DFT results

| compound | system | theory | remark | result |
|---|---|---|---|---|
| anatase TiO<sub>2</sub> (101) surface without adsorbates | etch step *OH + *OH → *O + H2O(g) (H2O forming from OH and a neighbouring OH; once the site has reacted with 2 HBr), 1.16 nm² surface cell | rev-vdW-DF2//r2SCAN+rVV10 | not checked against measurements; the initial surface may have a lower form | ΔE‡ 0.76 eV; backward activation energy E<sub>a</sub>,b (adsorbed products as reference) 0.32 eV |
| 6-fold site of α-AlF<sub>3</sub>(01-12) | ligand transfer F* + Al(C2H5)3 → C2H5* + AlF(C2H5)2, which hands C2H5 to a top Al atom (originally bonded to 6 F), 1.92 nm² surface cell | RPBE//r2SCAN+rVV10 | r2SCAN+rVV10 missed its lab check on barriers; a higher saddle may lie on the way; a lower path may exist | E<sub>a</sub> from the adsorbed state 1.17 eV; saddle-point energy relative to the separated reactants 1.11 eV; transition-state energy relative to the adsorbed products 0.55 eV |
| α-cristobalite SiO<sub>2</sub>(101) terminated by 4.9 non-geminal single silanol groups per nm² | reaction O-Fe(C5H5)* + N2H4 → O-Fe(NHNH2)* + CpH (co-reactant's ligand exchange; following O-H* + FeCp2 → O-Fe(C5H5)* + CpH; the grafted Fe is bonded to one O and one OH of the surface), 1.63 nm² surface cell | rev-vdW-DF2//r2SCAN+rVV10 | r2SCAN+rVV10 missed its lab check on barriers; a lower path may exist | E<sub>a</sub> from the adsorbed state 1.32 eV; ΔE<sub>TS</sub> with reactants at infinite separation as reference 0.26 eV; energy barrier of the reverse surface reaction, from adsorbed products 0.77 eV; effective energy barrier including the desorption step (largest climb from any state to any later state) 1.66 eV |
| otherwise chlorine-covered, 2×1-reconstructed (001) surface of silicon | reaction GeH3SiH3(g) → GeH2SiH3* + H* (dissociative adsorption) at the two atoms of one dimer (bare Si and bare Si), 2.36 nm² supercell | r2SCAN+rVV10 | this method missed its lab check on barriers | activation energy E<sub>a</sub> measured from the adsorbed state 0.33 eV; saddle-point energy relative to the reactant asymptote -0.46 eV; activation energy of the backward reaction 2.17 eV |
| amorphous SiOCN with 11 at.% H (Si<sub>40</sub>O<sub>40</sub>N<sub>18</sub>C<sub>10</sub>H<sub>14</sub> model) | reaction Si-N + CH3OH → Si-OCH3 + H-N of one molecule with one Si-N bond, for the bond that gave the lowest TS in the search | rev-vdW-DF2 on r2SCAN+rVV10 geometries | barely checked against measurements; the glass is a bond-switching model; probably about 0.2 eV too low, to judge by coupled cluster on molecules; the attacked bond doesn't fully break | activation energy relative to the molecule's lowest-energy state next to the bond 0.80 eV |
| bare RuO2(110) | etch step *Ru + *OH + HCl(g) → *Ru-Cl + H2O(g) (HCl turning OH into H2O; once the site has reacted with 1 HCl), 1.18 nm² cell | r2SCAN+rVV10 | not checked against measurements; no saddle was found; r2SCAN+rVV10's magnetism here may be an artefact | activation energy referenced to the starting configuration of the path 0.00 eV |
| Ge(111) with a monolayer of H (one on each outermost Ge atom) | etch step (*Ge)Ge(OH)3 + H2O(g) → *GeH + Ge(OH)4(g) (H2O breaking the last Ge-Ge back bond), 1.25 nm² surface cell | rev-vdW-DF2//r2SCAN+rVV10 | r2SCAN+rVV10 missed its lab check on barriers | E<sub>a</sub> (from the adsorbed state) 1.73 eV; saddle-point energy relative to the separated-reactant asymptote 1.25 eV; backward activation energy E<sub>a</sub>,b (adsorbed products as reference) 1.02 eV |
| amorphous Si<sub>3</sub>N<sub>4</sub> with NH<sub>2</sub> and NH surface densities of 4.3 and 4.3 nm⁻² | etch step (*N)2SiF2 + HF(g) → (*N)SiF3 + *NH (HF breaking the Si-N back bond; once the site has reacted with 1 HF), site: Si, initial bonds: F 1.59 Å, F 1.60 Å, N 1.72 Å, N 1.73 Å, bond broken: 1.72 Å, cell area: 1.16 nm² | RPBE//r2SCAN+rVV10 | r2SCAN+rVV10 missed its lab check on barriers; its edge-sharing tetrahedra may be unusually reactive; one patch of a glass that a learned potential made; one site of one small amorphous model; the surface is metastable, as it has a lower form | E<sub>a</sub> (from the adsorbed state) 1.36 eV; saddle-point energy relative to the separated-reactant asymptote 0.95 eV; reverse activation barrier 1.60 eV |
| clean (10-10) surface of GaN | reaction H2O(g) → OH* + H* (dissociative adsorption; OH goes to the Ga atom and H to the N atom) at two top atoms that face each other across a trough (bare Ga and bare N), 1.32 nm² surface cell | r2SCAN+rVV10 | this method missed its lab check on barriers; no saddle was found | reaction barrier referenced to the starting point of the path 0.00 eV |
| AlOF (amorphous) | ligand transfer F* + AlCl2(CH3) → Cl* + AlFCl(CH3), which hands Cl to a top Al atom (originally bonded to 4 F and 2 O), 1.39 nm² surface cell | HSE06-D3(BJ)//r2SCAN+rVV10 | r2SCAN+rVV10 missed its lab check on barriers; a lower path may exist; one site of one small amorphous model; the barrier may be largely the molecule's release from another site; the starting site has a lower form | E<sub>a</sub> from the adsorbed state 1.34 eV; saddle-point energy relative to the separated reactants -0.37 eV; transition-state energy relative to the adsorbed products 1.14 eV |
| uncovered Ta(110) surface | reaction BCl3 → BCl2* + Cl* (dissociative adsorption), 1.23 nm² surface cell | r2SCAN+rVV10 | this method missed its lab check on barriers | E<sub>a</sub> from the adsorbed state 0.05 eV; ΔE<sub>TS</sub> with reactants at infinite separation as reference -2.51 eV; barrier for the reverse reaction 1.43 eV |
| clean InSb(110) | reaction H2S(g) → SH* + H* (dissociative adsorption; SH goes to the In atom and H to the Sb atom) at two bonded surface atoms (bare In and bare Sb), 1.80 nm² cell | rev-vdW-DF2//r2SCAN+rVV10 | r2SCAN+rVV10 missed its lab check on barriers | E<sub>a</sub> from the adsorbed state 0.99 eV; ΔE<sub>TS</sub> with reactants at infinite separation as reference 0.38 eV; barrier for the reverse reaction 0.59 eV |
| hydroxylated α-Al<sub>2</sub>O<sub>3</sub>(0001) with 15.3 bridging OH/nm² | reaction Ni(CO)4 → Ni(CO)3* + CO (neutral ligand's displacement), 1.37 nm² surface cell | ωB97M-V//r2SCAN+rVV10 | not checked against measurements | E<sub>a</sub> from the adsorbed state 0.91 eV; ΔE<sub>TS</sub> with reactants at infinite separation as reference 0.41 eV; energy barrier of the reverse surface reaction, from adsorbed products 0.31 eV; effective energy barrier including the desorption step (largest climb from any state to any later state) 0.91 eV |
| bare Si<sub>0.5</sub>Ge<sub>0.5</sub>(100) in the p(2×2) buckled-dimer reconstruction | etch step (*Ge)(*GeCl)(*Si)SiCl → the surface without it + SiCl2(g) (SiCl2 leaving, with its neighbour's Cl; once the site has reacted with 1 Cl2), 1.22 nm² surface cell | HSE06-D3(BJ)//r2SCAN+rVV10 | r2SCAN+rVV10 missed its lab check on barriers; for the first to leave a perfect terrace; one random arrangement of the alloy; the products lie above the transition state; the saddle covers only part of the step | ΔE‡ 1.56 eV; overall E<sub>a</sub> (max. rise from any state to a later one, incl. desorption) 4.62 eV |
| hydroxylated monoclinic ZrO2(001), with 7.5 bridging OH per nm² | reaction O-Ti(OiPr)3* + H2O → O-Ti(OH)(OiPr)2* + iPrOH (co-reactant's ligand exchange; following O-H* + Ti(OiPr)4 → O-Ti(OiPr)3* + iPrOH; the grafted Ti is bonded to two O and one OH of the surface), 1.07 nm² cell | HSE06-D3(BJ)//r2SCAN+rVV10 | r2SCAN+rVV10 missed its lab check on barriers; a lower path may exist; the barrier may be largely the molecule's release from another site | activation energy E<sub>a</sub> measured from the adsorbed state 1.56 eV; saddle-point energy relative to the reactant asymptote 0.72 eV; reverse energy barrier from the product state before desorption 1.37 eV |
| InGaZnO<sub>4</sub> in the amorphous state | reaction Ga-O + H2O → Ga-OH + H-O of one molecule with one Ga-O bond, typical 1.87 Å reacting bond, attacked Ga 5-fold coordinated by O, leaving O bound to 1 Ga, 2 Zn and 1 In at 103°, 106° and 131° to the bond | PBE0-D3(BJ) on r2SCAN+rVV10 geometries | barely checked against measurements; a learned potential made the glass; other bonds change too; probably about 0.2 eV too low, to judge by coupled cluster on molecules; the search is unsure in glasses with a metal; includes the molecule's move from another atom, where it may react more easily; the attacked bond doesn't fully break | activation energy relative to the molecule's lowest-energy state next to the bond 1.14 eV |
| clean GaAs(001)-c(4×4)α | reaction AsH2C(CH3)3(g) → AsHC(CH3)3* + H* (dissociative adsorption; AsHC(CH3)3 goes to the Ga atom and H to the As atom) at the two atoms of one dimer (bare Ga and bare As), the dimer is the middle one of its block, 1.28 nm² cell | rev-vdW-DF2//r2SCAN+rVV10 | r2SCAN+rVV10 missed its lab check on barriers | E<sub>a</sub> from the adsorbed state 1.20 eV; ΔE<sub>TS</sub> with reactants at infinite separation as reference 0.29 eV; barrier for the reverse reaction 0.99 eV |
| H-passivated AlN(0001), except at the reaction site | reaction GeH4(g) + NH2* → NH(GeH3)* + H2(g) (exchange with a surface group; the two bonds swap partners) at a surface Al atom, 0.75 ML H coverage, H on an adjacent Al, 1.00 nm² surface cell | rev-vdW-DF2//r2SCAN+rVV10 | not checked against measurements; a higher saddle may lie on the way; a lower path may exist; the surface rearranged as it relaxed | E<sub>a</sub> from the adsorbed state 3.26 eV; ΔE<sub>TS</sub> with reactants at infinite separation as reference 2.49 eV; energy barrier of the reverse surface reaction, from adsorbed products 2.51 eV |
| uncovered Al(111) surface | reaction GaMe3 → GaMe2* + Me* (dissociative adsorption), 1.10 nm² surface cell | RPBE//r2SCAN+rVV10 | r2SCAN+rVV10 missed its lab check on barriers | E<sub>a</sub> from the adsorbed state 0.08 eV; ΔE<sub>TS</sub> with reactants at infinite separation as reference 0.41 eV; barrier for the reverse reaction 0.21 eV; overall kinetic barrier (largest cumulative energy climb between any state and a later one) 0.41 eV |
| H-terminated diamond(100)-(2×1) with one H per dimer atom | etch step (*C)2(*CH)CH + H(g) → (*C)(*CH)CH2 + *C• (H• breaking the C-C back bond), 1.01 nm² surface cell | ωB97M-V//r2SCAN+rVV10 | r2SCAN+rVV10 missed its lab check on barriers; semilocal DFT tends to lower or remove radicals' barriers | E<sub>a</sub> from the adsorbed state 1.79 eV; saddle-point energy relative to the separated reactants 1.86 eV; reverse activation barrier, E<sub>a</sub>,rev 1.10 eV; overall barrier height, max(E<sub>j</sub> − E<sub>i</sub>) for state j after state i 1.86 eV |
| fluorinated bixbyite Y2O3(111), with 3.1 F per nm² | ligand transfer F* + AlCl(CH3)2 → CH3* + AlFCl(CH3), which hands CH3 to a top Y atom (originally bonded to 3 O and 3 F), 1.94 nm² cell | RPBE//r2SCAN+rVV10 | r2SCAN+rVV10 missed its lab check on barriers; no saddle was found; the ligand ends on another atom; the reagent may bind far more strongly at the surface's O | E<sub>a</sub> from the adsorbed state 2.26 eV |
| otherwise adsorbate-free AlAs(110) surface | reaction In(CH3)2* → InCH3* + CH3* (decomposition of an adsorbed fragment; the group's CH3 moves to a surface Al atom that is three or more bonds from its site, and its In atom bonds to a surface As atom that is two bonds from its site) at two bonded surface atoms (Al-CH3 and As-In(CH3)2), 1.36 nm² surface cell | ωB97M-V//r2SCAN+rVV10 | r2SCAN+rVV10 missed its lab check on barriers | barrier height 0.37 eV; barrier for the reverse reaction 0.15 eV |
| clean InN(0001)-2×2 with In adatoms | reaction Al(CH3)3(g) → Al(CH3)2* + CH3* (dissociative adsorption; Al(CH3)2 goes to the In rest atom and CH3 to the In adatom) at an adatom and the nearest rest atom (bare In and bare In), 1.30 nm² cell | RPBE//r2SCAN+rVV10 | r2SCAN+rVV10 missed its lab check on barriers | activation barrier, largest rise from a minimum to a saddle 0.52 eV; reverse activation barrier with an intermediate as starting state 0.18 eV; overall kinetic barrier (largest cumulative energy climb between any state and a later one) 0.58 eV |
| otherwise adsorbate-free InAs(110) surface | reaction SiH3* → SiH2* + H* (decomposition of an adsorbed fragment; the group's H moves to a surface In atom that is two bonds from its site, and its Si atom bonds to a surface As atom that is bonded to its site) at two bonded surface atoms (In-SiH3 and As-H), 1.57 nm² surface cell | RPBE//r2SCAN+rVV10 | r2SCAN+rVV10 missed its lab check on barriers | barrier height 1.67 eV; barrier for the reverse reaction 0.67 eV |
| hydrogenated amorphous SiC with 42 atomic percent hydrogen (simulated as Si<sub>40</sub>C<sub>44</sub>H<sub>60</sub>) | reaction Si-Si + CH3OH → Si-OCH3 + H-Si of one molecule with one Si-Si bond, for the bond that gave the lowest TS in the search | r2SCAN on r2SCAN+rVV10 geometries | barely checked against measurements; the glass is a bond-switching model; probably about 0.2 eV too low, to judge by coupled cluster on molecules | activation energy relative to the molecule's lowest-energy state next to the bond 1.69 eV |
| 4H-SiC(0001), with one H on each top Si atom | reaction Si-H* + SiH3(NiPr2) → Si-SiH3* + HNiPr2 (ligand exchange on a hydrogen-ended surface), 0.98 nm² supercell | r2SCAN+rVV10 | not checked against measurements; a lower path may exist; on the hexagonally stacked one of this polytype's two terraces | activation energy E<sub>a</sub> measured from the adsorbed state 2.00 eV; saddle-point energy relative to the reactant asymptote 1.56 eV; reverse energy barrier from the product state before desorption 1.56 eV; overall E<sub>a</sub> (max. rise from any state to a later state, incl. desorption) 2.00 eV |
| hydroxylated β-phase Ga<sub>2</sub>O<sub>3</sub>(010) surface, with terminal and bridging OH densities of 5.8 and 5.8 nm⁻² | reaction O-H* + SiCl4 → O-SiCl3* + HCl (first ligand exchange), 1.37 nm² supercell | HSE06-D3(BJ)//r2SCAN+rVV10 | r2SCAN+rVV10 missed its lab check on barriers; a higher saddle may lie on the way; other bonds change too | activation energy E<sub>a</sub> measured from the adsorbed state 0.91 eV; overall E<sub>a</sub> (max. rise from any state to a later state, incl. desorption) 0.91 eV |
| Mo(110) at a terrace loading of 5.4 Cl/nm² | etch step *MoOCl2 + *Cl → MoOCl3(g) (the Mo is an adatom, and takes Cl from the terrace), 1.12 nm² surface cell | rev-vdW-DF2//r2SCAN+rVV10 | not checked against measurements; a structure isn't fully relaxed; the saddle may be that of another motion | activation energy barrier 0.38 eV |
| otherwise clean GaP(110) | reaction SH* → S* + H* (decomposition of an adsorbed fragment; the group's H moves to a surface P atom that is three or more bonds from its site, and its S atom bonds to a surface Ga atom that is two bonds from its site) at two bonded surface atoms (Ga-SH and P-H), 1.25 nm² cell | rev-vdW-DF2//r2SCAN+rVV10 | r2SCAN+rVV10 missed its lab check on barriers | forward energy barrier from the beginning of the minimum-energy path 0.64 eV; activation energy of the back reaction from an intermediate 0.03 eV |
| amorphous SiOC (9 at.% C, no H, modeled as Si<sub>42</sub>C<sub>10</sub>O<sub>64</sub>) | reaction Si-O + CH3OH → Si-OCH3 + H-O of one molecule with one Si-O bond, one representative site, d(Si–O) = 1.67 Å, ∠Si–O–Si = 131°, attacked Si bound to 3 O + 1 C, leaving O to 2 Si | r2SCAN+rVV10 | barely checked against measurements; the glass is a bond-switching model; other bonds change too; probably about 0.2 eV too low, to judge by coupled cluster on molecules; includes the molecule's move from another atom, where it may react more easily | activation energy relative to the molecule's lowest-energy state next to the bond 2.44 eV |
| (110) surface of CuCl | ligand transfer Cl* + HCOOH → HCOO* + HCl, which hands HCOO to a top Cu atom (originally bonded to 3 Cl), 1.60 nm² surface cell | rev-vdW-DF2//r2SCAN+rVV10 | r2SCAN+rVV10 missed its lab check on barriers; a lower path may exist; the whole slab distorted, so it may not be the real surface | E<sub>a</sub> from the adsorbed state 1.21 eV; saddle-point energy relative to the separated reactants 0.68 eV; transition-state energy relative to the adsorbed products 0.36 eV |
| Hf<sub>2</sub>Si<sub>2</sub>O<sub>5</sub>N<sub>2</sub> in the amorphous state | reaction Si-N + HCl → Si-Cl + H-N of one molecule with one Si-N bond, for the bond that gave the lowest TS in the search | PBE0-D3(BJ) on r2SCAN+rVV10 geometries | barely checked against measurements; a learned potential made the glass; probably about 0.2 eV too low, to judge by coupled cluster on molecules; the search is unsure in glasses with a metal; the molecule may have easier ways to react; the attacked bond doesn't fully break; includes the molecule's move from another atom, where it may react more easily | activation energy relative to the molecule's lowest-energy state next to the bond 0.53 eV |